Computed values

compound	space group	functional	result
CsZnScTe2Se	Cmcm	r²SCAN+rVV10	electron effective mass along the a axis 0.29 mₑ; electron effective mass along the c axis 2.2 mₑ; electron effective mass m_e* along the b direction 6.0 mₑ
Ni-Ru-Zn compound Ni2RuZn	P4/mmm, tetragonal	r2SCAN	ΔH_f -0.04 eV/atom
Sr3CrV2O9	P-3m1	r²SCAN+U	logarithmic volume derivative of the magnetic moment 0.77; bulk modulus (K) 187 GPa
Ca3Pt2Ge4 (calcium platinum germanide)	C2/m, monoclinic	r2SCAN	atomic volume 21.1 Å³/atom
Gd4O4Se3	Amm2	r2SCAN	atomic volume 18.7 Å³/atom
ThOsSi3 (thorium osmium silicide)	I4mm, tetragonal	r2SCAN	Si 3p orbital occupancy per atom 2.6; occupied Si 3p band centre relative to E_F -4.05 eV
Ni-Ir-Zn compound Ni6IrZn5	Immm, orthorhombic	r2SCAN	atomic volume 11.8 Å³/atom
MgI2·8H2O	Cmce	r²SCAN+rVV10	ΔH_f -1.14 eV/atom
KMoO2(PO4)	Fddd, orthorhombic	r²SCAN + spin-orbit coupling	spin splitting of the valence band 0.00 meV; valence-band spin-splitting constant 0.00 eV Å; conduction-band spin splitting Δ_c 0.00 meV; SOC-induced spin-splitting parameter α (conduction band) 0.00 eV Å
MgCu2Zn10	Fmmm	r2SCAN	atomic volume 14.4 Å³/atom
C8H10F3N3O4	P1, triclinic	HSE06	theoretical minimum vertical gap between the valence and conduction bands 5.71 eV; theoretical energy gap including spin-orbit interaction 5.70 eV
In-Al compound In5Al	P4/mmm, tetragonal	r2SCAN	real part of the relative permittivity at 633 nm -46; imaginary dielectric function ε_2(633 nm) 14
HfNiPd	I4mm	r2SCAN	average interband ε₂ between 800 and 2500 nm 21
FePd2Zn	P4/mmm	r2SCAN	⟨V_Bader⟩(Fe) 11.2 Å³; ⟨V_Bader⟩(Pd) 16.5 Å³; ⟨V_Bader⟩(Zn) 11.2 Å³
SrAuGa2Al	Imm2	r2SCAN	single-crystal elastic constant C44 44.3 GPa; single-crystal elastic constant C55 42.6 GPa; single-crystal elastic constant C66 36.4 GPa
BiMg2IrO8 (bismuth magnesium iridium oxide)	Cmmm, orthorhombic	r2SCAN	G-modulus 69.6 GPa; Young's modulus (Y) 179 GPa; lateral contraction ratio ν 0.29; crystal density 6.91 g/cm^3; bulk modulus (K) 137 GPa; universal elastic anisotropy (A_U) 1.7